[r2SCAN] diffusion of the pair of substitutional Mg and a vacancy on Si sites along the (112)[1-10] symmetric tilt grain boundary in C11b MoSi2 (remark: not checked against measurements): migration barrier (along [1-10]) = 2.22 eV, migration barrier (along [11-1]) = 3.24 eV, migration barrier in the easiest direction minus the bulk's = 1.36 eV, migration barrier in the easiest direction minus the bulk's, plus the segregation energy = -0.96 eV
[r2SCAN + one-dimensional multiphonon theory with HSE06 coupling] Ga1 In1 O4 Zn1 in P2/m, substitutional Sn impurity at the Ga site complexed with a Zn monovacancy, cation-ordered cell, M = 1 μB at charge 0, M = 0 μB at charge -1 (remark: one charge is never the lowest (negative U); from an extrapolated curve; near or past the s-wave limit, so it only shows fast capture; such values missed their lab check badly, and real capture can be far faster): direct multiphonon capture cross-section at 300 K (hole capture at charge -1) = 7.4e-14 cm²
[r2SCAN on HSE06 geometries] monoclinic HfO2 in P2_1/c, substitutional Sc impurity at the Hf site complexed with the Cu interstitial, charge -1, spin 1/2, about C1 symmetry, nucleus: Cu with 3 O at 1.94 to 2.27 Å, 1 Sc at 2.58 Å and 3 Hf at 2.58 to 2.75 Å, part of the defect and with the most spin (remark: this charge is never the stable one): net spin on the atom (in its Voronoi cell) = 0.264 electrons
[PBEsol on r2SCAN geometries] N1 V1 in P-6m2, substitutional Pt impurity at the N site, rich limits from the elemental reference phases or the onset of spontaneous vacancy formation, neglecting secondary compound phases (remark: not checked against measurements; may not be converged with the cell's size): solution energy (V-rich, Pt from bulk Pt) = 7.43 eV, solution energy (N-rich, Pt from bulk Pt) = 10.19 eV
[rev-vdW-DF2//r2SCAN+rVV10] Si0.5Ge0.5(100) fully covered by OH–Si–Ge–H dimers, with the adsorbates on alternating sides of the row, etch step (*Ge)2(*GeH)Si(OH) + HF(g) + HF(g) → (*Ge)(*GeH)SiF(OH) + *GeH + HF(g) (HF breaking the Si-Ge back bond, with a second HF as the proton's relay), site: Si, initial bonds: O 1.66 Å, Ge 2.39 Å, Ge 2.39 Å, Ge 2.46 Å, bond broken: 2.39 Å, cell area: 1.22 nm² (remark: r2SCAN+rVV10 missed its lab check on barriers; one random arrangement of the alloy): activation barrier (from the adsorbed state) = 1.37 eV, transition-state energy (relative to the separated reactants) = 0.03 eV, reverse barrier (from the adsorbed products) = 0.92 eV
[optB88-vdW//rev-vdW-DF2] the reaction SiH2Cl2* → SiHCl2* + H* on Si-terminated NbSi2(10-12) precovered with 7.8 CH3 per nm², 1.53 nm² cell (remark: the same calculation in rev-vdW-DF2 missed its lab check on clean surfaces' barriers; the surface itself rearranges; the layer rearranges into a higher form than its reference, and a lower one may exist; may include a further rebuilding of the surface; the barrier may be far too high, as the top wasn't joined to the reactant; no saddle, as the path falls straight to the products): energy of the proposed path's top above the separately adsorbed products = 1.33 eV
[r2SCAN-D4//ωB97X-D3(BJ)] reactant complex of the gas-phase silylation Ru(CH2CHCH2)2(cod) + Si2H6 → Ru(CH2CHCH2)(SiH3)(cod) + SiH3CH2CHCH2, singlet; cod: 1,5-cyclooctadiene (remark: not checked against measurements): enthalpy at 298 K relative to the separated reactants = 59.7 kJ/mol
[LAK on r2SCAN geometries] amorphous In-Ga oxide (In:Ga = 1:5), O atom (bonded to 1 In and 2 Ga at 1.85 to 2.04 Å), defect-free, quenched sample 5 (remark: such values missed their lab check; a learned potential made the glass): quadrupole coupling C_Q of ¹⁷O = 5.54 MHz